ωB97M-V//ωB97X-D3(BJ) run on formation of Br⁺ and SbHBr by cleavage of the rearranged molecular ion SbHBr2⁺ in the gas phase (remark: not checked against measurements) finished: reaction energy for dissociation at 0 K = 5.34 eV
ωB97M-V//ωB97X-D3(BJ) run on the gas-phase dissociation BF(OH2)⁻ (in loosely held pieces) → B(OH2)⁻ (as loosely held pieces) + F (remark: not checked against measurements) finished: reaction energy for dissociation at 0 K = 4.22 eV
ωB97M-V//ωB97X-D3(BJ) run on gas-phase dissociation Ru(EtCp)(dmpd)⁻ (rearranged) → Ru(dmpd) + EtCp⁻, dmpd: 2,4-dimethylpentadienyl (remark: not checked against measurements; the ion is at best metastable) finished: reaction energy for dissociation at 0 K = 3.20 eV
ωB97M-V//ωB97X-D3(BJ) run on formation of I⁺ and CrI2 by cleavage of the rearranged molecular ion CrI3⁺ in the gas phase (remark: not checked against measurements; includes a large, rough spin-orbit shift) finished: reaction energy for dissociation at 0 K = 2.85 eV